First-principles data

1. anti-CdI2-type Ti2O (P-3m1), species: O2: DFT-r2SCAN energy liberated on incorporation of O<sub>2</sub> 10.52 eV per molecule, first-step gravimetric O<sub>2</sub> capacity 14.3 %
2. 6H-RbMgCl3 (P63/mmc): r2SCAN+rVV10 calculated E<sub>g</sub> 5.72 eV
3. Ga<sub>2</sub>NiSe<sub>4</sub> (I4/m): DD-r2SCANH with spin-orbit coupling calculated E<sub>g</sub> 2.16 eV
4. Ta2CSb2 (P-3m1): r2SCAN+rVV10 formation energy from the elements -0.35 eV per atom
5. AgS<sub>2</sub>Y (Fd-3m): DFT-r2SCAN theoretical density 5.00 g cm⁻³, energy above the lowest-energy combination of other phases 46 meV atom⁻¹
6. OsSSb (P2<sub>1</sub>/c): DFT-r2SCAN (remark: without LO-TO splitting) highest-frequency Γ mode without LO–TO splitting 430 cm⁻¹
7. trilithium vanadate (Li<sub>3</sub>VO<sub>4</sub>) (P6<sub>3</sub>mc): r2SCAN, of the electrons alone, at long wavelengths refr. index 1.737, Δn 0.057
8. Fe<sub>2</sub>InPd<sub>5</sub> (P4/mmm): DFT-r2SCAN formation energy from the elements -0.31 eV per atom
9. KCu4Se3 (P4/mmm): DFT-r2SCAN total magnetic moment per atom 0.00 μB/atom
10. BeGeOs (P4/nmm): DFT-r2SCAN theoretical density 11.85 g cm⁻³, E<sub>coh</sub> 5.32 eV per atom, N(E<sub>F</sub>) 0.013 per eV per atom
11. Ba<sub>2</sub>CsN<sub>8</sub>Nb<sub>4</sub> (I4/mmm): DFT-r2SCAN calculated E<sub>g</sub> 0.00 eV
12. Ba<sub>2</sub>Bi<sub>4</sub>GeS<sub>10</sub> (P4<sub>2</sub>/mbc): r2SCAN+rVV10 theoretical density 5.69 g cm⁻³, energy above the lowest-energy combination of other phases 19 meV atom⁻¹, E<sub>coh</sub> 3.87 eV per atom
13. Al<sub>4</sub>CuLaSi<sub>2</sub> (P4/mmm): DFT-r2SCAN formation energy from the elements -0.34 eV per atom
14. BeO<sub>6</sub>Rh<sub>2</sub>Si (P-6m2): DFT-r2SCAN mean atomic volume 9.4 Å³ per atom
15. F<sub>7</sub>Lu<sub>2</sub>Rb (Cmmm): DFT-r2SCAN calculated smallest direct gap 6.72 eV
16. CuSe<sub>3</sub>TlZr (Cmcm): DFT-r2SCAN mean atomic volume 24.1 Å³ per atom
17. NaLiO (P63/mmc): DFT-r2SCAN high-frequency dielectric constant ε<sub>∞</sub> 2.77, lowest optical phonon frequency at Γ 167 cm⁻¹, maximum phonon frequency ω<sub>max</sub> at Γ (with NAC) 706 cm⁻¹, lowest IR-active phonon frequency 186 cm⁻¹, Δn(0) 1.51
18. BBeMo (P-6m2): DFT-PBEsol electron-phonon-coupling-weighted log-average phonon energy 32.8 meV, product λ⟨ω²⟩ of EPC constant and mean square phonon frequency 542 meV²
19. BaLa<sub>2</sub>O<sub>4</sub> (Pnma): DFT-r2SCAN (remark: without LO-TO splitting) highest-frequency Γ mode without LO–TO splitting 538 cm⁻¹
20. witherite (barium carbonate): DFT-r2SCAN total magnetic moment per atom 0.00 μB/atom
21. HfRh2Zn (Fm-3m): DFT-r2SCAN modulus of rigidity 84.8 GPa, Young's modulus of elasticity 223 GPa
22. Cl<sub>2</sub>Se<sub>2</sub>Zr (C2/m): r2SCAN+rVV10, averaged at 300 K mean hole effective mass m<sub>h</sub>* 1.31 m_e
23. SrU2O7 (R-3m): DFT-r2SCAN calculated E<sub>g</sub> 2.07 eV
24. calcium chloride iodide (CaICl) (Pnma): r2SCAN+rVV10 theoretical density 4.00 g cm⁻³, E<sub>coh</sub> 3.94 eV per atom
25. AuSe2 (P-3m1): r2SCAN+rVV10 transport spin polarization (negative if minority spins dominate) 0.0 %, Fermi velocity (RMS average) 10.07 10⁵ m/s, smallest unscreened plasma frequency for any polarisation direction 7.63 eV, resistivity–mean free path product 8.5 10⁻¹⁶ Ω m², best-axis ρλ product 7.8 10⁻¹⁶ Ω m², (ρλ)_max (worst axis) 8.9 10⁻¹⁶ Ω m²
26. MgPt2Cd (P4/mmm): DFT-r2SCAN electron-phonon resistivity at 300 K 3.8 μΩ cm
27. BaI2 (Fm-3m): r2SCAN+rVV10 static ε<sub>r</sub> 7.7
28. YNiAl (P-62m): DFT-r2SCAN theoretical density 5.35 g cm⁻³, energy above the lowest-energy combination of other phases 8 meV atom⁻¹, E<sub>coh</sub> 4.71 eV per atom, N(E<sub>F</sub>) 0.78 per eV per atom
29. Ba8(BrO3)Br15 (Pm): r2SCAN+rVV10 mean atomic volume 31.0 Å³ per atom
30. AuCsRb (Cmcm): DFT-r2SCAN formation energy from the elements -0.22 eV per atom
31. Ga<sub>5</sub>Y<sub>3</sub>Zn<sub>6</sub> (Immm): a learned potential, Reuss's bound at 300 K, on a structure that the potential relaxed and DFT didn't MLFF Reuss bound on the bulk modulus at T = 300 K 75.5 GPa
32. sodium metatantalate (NaTaO<sub>3</sub>) (R3c): DFT-r2SCAN calculated smallest direct gap 3.42 eV [expt.: NaTaO3 (perovskite, Pnma): band gap = 4.0 eV (approximate)]